Computed values

r²SCAN predicts that trigonal lanthanum lutetium oxide La3LuO6 (P3m1) ([0001] axis strained uniaxially by +1.2%) has a ΔE vs. the undeformed cell of 0.696 meV per atom and a uniaxial normal stress (compression negative) of 1.210 GPa. PBEsol predicts that hexagonal NaGeSb (P63mc) (biaxially strained by -1% in the (0001) plane) has a ΔE vs. the undeformed cell of 0.650 meV per atom and a ⟨σ∥⟩ (tension positive) of -0.395 GPa. HSE06 gives L21 NbRu2Al ([111] axis strained uniaxially by +1.5%) a ΔE vs. the undeformed cell of 3.643 meV per atom and a uniaxial normal stress (compression negative) of 5.336 GPa. PET-OMAD-S (machine-learned potential) predicts that antifluorite Mg2Si (biaxially strained by +3% in the (110) plane, cell otherwise fixed) has a ΔE vs. the undeformed cell of 14.95 meV per atom and a ⟨σ∥⟩ (tension positive) of 3.530 GPa. r2SCAN+D3(BJ) predicts that K2MgH3F (Immm) (+2% biaxial strain in the (001) plane, other dimensions held) has a ΔE vs. the undeformed cell of 3.086 meV per atom and a ⟨σ∥⟩ (tension positive) of 1.552 GPa. PET-OMat-S (machine-learned potential) predicts that ZrTiSi (I4/mmm) (-1.2% biaxial strain in the (001) plane) has a ΔE vs. the undeformed cell of 4.190 meV per atom and a ⟨σ∥⟩ (tension positive) of -3.224 GPa. LDA gives triclinic TiTeSe2S2 (P-1) (biaxially strained by +3.6% in the (100) plane, cell otherwise fixed) a ΔE vs. the undeformed cell of 17.20 meV per atom and a ⟨σ∥⟩ (tension positive) of 3.136 GPa. Tersoff (force field) gives 21R-SiC (R3m) (+3.6% uniaxial strain along [1-100], other dimensions held) a ΔE vs. the undeformed cell of 19.48 meV per atom and a uniaxial normal stress (compression negative) of 16.37 GPa. PET-OMat-S (machine-learned potential) gives rhombohedral ordered In0.8Ga0.2P0.2As0.8 (R3m) (biaxially strained by +4.5% in the (0001) plane) a ΔE vs. the undeformed cell of 35.65 meV per atom and a ⟨σ∥⟩ (tension positive) of 4.222 GPa. SevenNet-0 (machine-learned potential) predicts that TaRu5Si4 (P4/mmm) (+1.5% biaxial strain in the (110) plane) has a ΔE vs. the undeformed cell of 4.906 meV per atom and a ⟨σ∥⟩ (tension positive) of 3.781 GPa. r2SCAN+D3(BJ)-ATM predicts that hexagonal Ca2NI (P63/mmc) (biaxially strained by +3% in the (10-10) plane, cell otherwise fixed) has a ΔE vs. the undeformed cell of 15.89 meV per atom and a ⟨σ∥⟩ (tension positive) of 3.516 GPa. PET-OMat-S (machine-learned potential) predicts that trigonal Te (P3121) (sheared by +1.5% between the [0001] and [1-100] axes) has a ΔE vs. the undeformed cell of 0.526 meV per atom and a shearing stress (τ) of 0.334 GPa. r²SCAN gives rhombohedral ordered Ga0.5Al0.5N (R-3m) ([11-20] axis strained uniaxially by +2.4%) a ΔE vs. the undeformed cell of 7.247 meV per atom and a uniaxial normal stress (compression negative) of 10.64 GPa. PBEsol+D3(BJ) gives tetragonal Ga2AlNP2 (I-4m2) ([001] axis strained uniaxially by -1.5%) a ΔE vs. the undeformed cell of 1.235 meV per atom and a uniaxial normal stress (compression negative) of -1.459 GPa. r²SCAN predicts that rhombohedral lithium tantalum oxide Li7TaO6 (R3) ([0001] axis strained uniaxially by -2.4%) has a ΔE vs. the undeformed cell of 2.622 meV per atom and a uniaxial normal stress (compression negative) of -3.795 GPa. PET-OMat-S (machine-learned potential) gives rhombohedral magnesium telluride MgTe (R3m) (biaxially strained by +0.5% in the (0001) plane) a ΔE vs. the undeformed cell of 0.307 meV per atom and a ⟨σ∥⟩ (tension positive) of 0.288 GPa.